DFT results

## rhombohedral cobaltic oxide [R-3c, rhombohedral], temperature: 300
r²SCAN+U results
lattice thermal conductivity in its best direction at 300 K by the Boltzmann equation in r2SCAN+U: 115.58 W/(m K)
mean lattice thermal conductivity with one isotope of each element at 300 K by the Boltzmann equation in r2SCAN+U: 103.15 W/(m K)
share of the heat-carrying phonons' scattering that is by four-phonon collisions at 300 K by the Boltzmann equation in r2SCAN+U: 1.2 %
free path beyond which half of the heat is carried at 300 K by the Boltzmann equation in r2SCAN+U: 162.2 nm
lattice thermal conductivity along a at 300 K by the Boltzmann equation in r2SCAN+U: 96.74 W/(m K)
lattice thermal conductivity along b at 300 K by the Boltzmann equation in r2SCAN+U: 96.74 W/(m K)

## FeSc(BO3)2 [R-3], temperature: 300, grain: 20
r²SCAN+U results
remark: without scattering by spins
lattice thermal conductivity in its best direction at 300 K by the Boltzmann equation in r2SCAN+U: 16.37 W/(m K)
mean lattice thermal conductivity with one isotope of each element at 300 K by the Boltzmann equation in r2SCAN+U: 15.71 W/(m K)
lattice thermal conductivity along a at 300 K by the Boltzmann equation in r2SCAN+U: 16.37 W/(m K)
lattice thermal conductivity along b at 300 K by the Boltzmann equation in r2SCAN+U: 16.37 W/(m K)
lattice thermal conductivity along c at 300 K by the Boltzmann equation in r2SCAN+U: 13.85 W/(m K)

## rhombohedral MgTiB2O6 [R-3, rhombohedral], temperature: 300
r²SCAN+U results
lattice thermal conductivity in its best direction at 300 K by the Boltzmann equation in r2SCAN+U: 15.35 W/(m K)
mean lattice thermal conductivity with one isotope of each element at 300 K by the Boltzmann equation in r2SCAN+U: 13.99 W/(m K)
share of the heat-carrying phonons' scattering that is by four-phonon collisions at 300 K by the Boltzmann equation in r2SCAN+U: 4.7 %
free path beyond which half of the heat is carried at 300 K by the Boltzmann equation in r2SCAN+U: 25.5 nm
lattice thermal conductivity along a at 300 K by the Boltzmann equation in r2SCAN+U: 15.35 W/(m K)
lattice thermal conductivity along b at 300 K by the Boltzmann equation in r2SCAN+U: 15.35 W/(m K)

## tetragonal Cu3KO4 [P4/mmm, tetragonal], temperature: 300
r²SCAN+U results
remark: without scattering by spins
lattice thermal conductivity in its best direction at 300 K by the Boltzmann equation in r2SCAN+U: 6.01 W/(m K)
mean lattice thermal conductivity with one isotope of each element at 300 K by the Boltzmann equation in r2SCAN+U: 4.36 W/(m K)
lattice thermal conductivity along a at 300 K by the Boltzmann equation in r2SCAN+U: 6.01 W/(m K)
lattice thermal conductivity along b at 300 K by the Boltzmann equation in r2SCAN+U: 6.01 W/(m K)
lattice thermal conductivity along c at 300 K by the Boltzmann equation in r2SCAN+U: 0.99 W/(m K)

## NiCr2GeO6 [R3], temperature: 300
r²SCAN+U results
remark: without scattering by spins
lattice thermal conductivity in its best direction at 300 K by the Boltzmann equation in r2SCAN+U: 23.98 W/(m K)
mean lattice thermal conductivity with one isotope of each element at 300 K by the Boltzmann equation in r2SCAN+U: 24.27 W/(m K)
lattice thermal conductivity along a at 300 K by the Boltzmann equation in r2SCAN+U: 23.61 W/(m K)
lattice thermal conductivity along b at 300 K by the Boltzmann equation in r2SCAN+U: 23.61 W/(m K)
lattice thermal conductivity along c at 300 K by the Boltzmann equation in r2SCAN+U: 23.98 W/(m K)

## 2H-cuprous aluminate [P63/mmc, hexagonal], temperature: 300
r²SCAN+U results
lattice thermal conductivity in its best direction at 300 K by the Boltzmann equation in r2SCAN+U: 77.77 W/(m K)
mean lattice thermal conductivity with one isotope of each element at 300 K by the Boltzmann equation in r2SCAN+U: 63.63 W/(m K)
share of the heat-carrying phonons' scattering that is by four-phonon collisions at 300 K by the Boltzmann equation in r2SCAN+U: 7.6 %
free path beyond which half of the heat is carried at 300 K by the Boltzmann equation in r2SCAN+U: 70.1 nm
lattice thermal conductivity along a at 300 K by the Boltzmann equation in r2SCAN+U: 54.97 W/(m K)
lattice thermal conductivity along b at 300 K by the Boltzmann equation in r2SCAN+U: 54.97 W/(m K)
experiment: CuAlO2 (delafossite, R-3m): thermal conductivity 3.5 W/(m K) (298 K)

## monoclinic sodium cuprate(III) [C2/m, monoclinic], temperature: 300
r²SCAN+U results
lattice thermal conductivity in its best direction at 300 K by the Boltzmann equation in r2SCAN+U: 40.04 W/(m K)
mean lattice thermal conductivity with one isotope of each element at 300 K by the Boltzmann equation in r2SCAN+U: 18.73 W/(m K)
share of the heat-carrying phonons' scattering that is by four-phonon collisions at 300 K by the Boltzmann equation in r2SCAN+U: 13.4 %
free path beyond which half of the heat is carried at 300 K by the Boltzmann equation in r2SCAN+U: 24.8 nm
lattice thermal conductivity along a at 300 K by the Boltzmann equation in r2SCAN+U: 6.31 W/(m K)
lattice thermal conductivity along b at 300 K by the Boltzmann equation in r2SCAN+U: 40.04 W/(m K)

## CaCo6O12 [C2/m], temperature: 300
r²SCAN+U results
remark: without scattering by spins
lattice thermal conductivity in its best direction at 300 K by the Boltzmann equation in r2SCAN+U: 46.48 W/(m K)
mean lattice thermal conductivity with one isotope of each element at 300 K by the Boltzmann equation in r2SCAN+U: 29.12 W/(m K)
lattice thermal conductivity along a at 300 K by the Boltzmann equation in r2SCAN+U: 4.54 W/(m K)
lattice thermal conductivity along b at 300 K by the Boltzmann equation in r2SCAN+U: 37.03 W/(m K)
lattice thermal conductivity along c at 300 K by the Boltzmann equation in r2SCAN+U: 46.47 W/(m K)

## Ti4V2O11 [P-1], temperature: 300
r²SCAN+U results
remark: without scattering by spins
lattice thermal conductivity in its best direction at 300 K by the Boltzmann equation in r2SCAN+U: 4.93 W/(m K)
mean lattice thermal conductivity with one isotope of each element at 300 K by the Boltzmann equation in r2SCAN+U: 4.24 W/(m K)
lattice thermal conductivity along a at 300 K by the Boltzmann equation in r2SCAN+U: 4.38 W/(m K)
lattice thermal conductivity along b at 300 K by the Boltzmann equation in r2SCAN+U: 4.08 W/(m K)
lattice thermal conductivity along c at 300 K by the Boltzmann equation in r2SCAN+U: 3.88 W/(m K)

## Zn4MoO5 [P42/mmc], temperature: 300
r²SCAN+U results
remark: without scattering by spins
lattice thermal conductivity in its best direction at 300 K by the Boltzmann equation in r2SCAN+U: 23.83 W/(m K)
mean lattice thermal conductivity with one isotope of each element at 300 K by the Boltzmann equation in r2SCAN+U: 24.53 W/(m K)
lattice thermal conductivity along a at 300 K by the Boltzmann equation in r2SCAN+U: 23.83 W/(m K)
lattice thermal conductivity along b at 300 K by the Boltzmann equation in r2SCAN+U: 23.83 W/(m K)
lattice thermal conductivity along c at 300 K by the Boltzmann equation in r2SCAN+U: 19.77 W/(m K)

## MnTiO4 [Cmmm], temperature: 300
r²SCAN+U results
remark: without scattering by spins
lattice thermal conductivity in its best direction at 300 K by the Boltzmann equation in r2SCAN+U: 33.86 W/(m K)
mean lattice thermal conductivity with one isotope of each element at 300 K by the Boltzmann equation in r2SCAN+U: 24.29 W/(m K)
lattice thermal conductivity along a at 300 K by the Boltzmann equation in r2SCAN+U: 20.53 W/(m K)
lattice thermal conductivity along b at 300 K by the Boltzmann equation in r2SCAN+U: 18.04 W/(m K)
lattice thermal conductivity along c at 300 K by the Boltzmann equation in r2SCAN+U: 33.86 W/(m K)

## monoclinic barium molybdate [P21/c, monoclinic], temperature: 300
r²SCAN+U results
lattice thermal conductivity in its best direction at 300 K by the Boltzmann equation in r2SCAN+U: 0.88 W/(m K)
mean lattice thermal conductivity with one isotope of each element at 300 K by the Boltzmann equation in r2SCAN+U: 0.77 W/(m K)
share of the heat-carrying phonons' scattering that is by four-phonon collisions at 300 K by the Boltzmann equation in r2SCAN+U: 19.6 %
free path beyond which half of the heat is carried at 300 K by the Boltzmann equation in r2SCAN+U: 2.7 nm
lattice thermal conductivity along a at 300 K by the Boltzmann equation in r2SCAN+U: 0.59 W/(m K)
lattice thermal conductivity along b at 300 K by the Boltzmann equation in r2SCAN+U: 0.88 W/(m K)

## rhombohedral MoLiO2 [R-3m, rhombohedral], temperature: 300
r²SCAN+U results
remark: without scattering by spins
lattice thermal conductivity in its best direction at 300 K by the Boltzmann equation in r2SCAN+U: 7.99 W/(m K)
mean lattice thermal conductivity with one isotope of each element at 300 K by the Boltzmann equation in r2SCAN+U: 6.89 W/(m K)
lattice thermal conductivity along a at 300 K by the Boltzmann equation in r2SCAN+U: 7.99 W/(m K)
lattice thermal conductivity along b at 300 K by the Boltzmann equation in r2SCAN+U: 7.99 W/(m K)
lattice thermal conductivity along c at 300 K by the Boltzmann equation in r2SCAN+U: 4.34 W/(m K)

## cubic W2Ga3Ag3O12 [Ia-3d, cubic], temperature: 300
r²SCAN+U results
lattice thermal conductivity in its best direction at 300 K by the Boltzmann equation in r2SCAN+U: 1.64 W/(m K)
mean lattice thermal conductivity with one isotope of each element at 300 K by the Boltzmann equation in r2SCAN+U: 1.73 W/(m K)
share of the heat-carrying phonons' scattering that is by four-phonon collisions at 300 K by the Boltzmann equation in r2SCAN+U: 14.6 %
free path beyond which half of the heat is carried at 300 K by the Boltzmann equation in r2SCAN+U: 17.2 nm
lattice thermal conductivity along a at 300 K by the Boltzmann equation in r2SCAN+U: 1.64 W/(m K)
lattice thermal conductivity along b at 300 K by the Boltzmann equation in r2SCAN+U: 1.64 W/(m K)

## monoclinic Ta3TiCu3O11 [Cc, monoclinic], temperature: 300
r²SCAN+U results
lattice thermal conductivity in its best direction at 300 K by the Boltzmann equation in r2SCAN+U: 1.83 W/(m K)
mean lattice thermal conductivity with one isotope of each element at 300 K by the Boltzmann equation in r2SCAN+U: 1.51 W/(m K)
share of the heat-carrying phonons' scattering that is by four-phonon collisions at 300 K by the Boltzmann equation in r2SCAN+U: 19.3 %
free path beyond which half of the heat is carried at 300 K by the Boltzmann equation in r2SCAN+U: 2.4 nm
lattice thermal conductivity along a at 300 K by the Boltzmann equation in r2SCAN+U: 1.24 W/(m K)
lattice thermal conductivity along b at 300 K by the Boltzmann equation in r2SCAN+U: 1.46 W/(m K)

## orthorhombic Cu3BaO4 [Cmmm, orthorhombic], temperature: 300
r²SCAN+U results
remark: without scattering by spins
lattice thermal conductivity in its best direction at 300 K by the Boltzmann equation in r2SCAN+U: 7.11 W/(m K)
mean lattice thermal conductivity with one isotope of each element at 300 K by the Boltzmann equation in r2SCAN+U: 5.66 W/(m K)
lattice thermal conductivity along a at 300 K by the Boltzmann equation in r2SCAN+U: 6.80 W/(m K)
lattice thermal conductivity along b at 300 K by the Boltzmann equation in r2SCAN+U: 7.11 W/(m K)
lattice thermal conductivity along c at 300 K by the Boltzmann equation in r2SCAN+U: 2.95 W/(m K)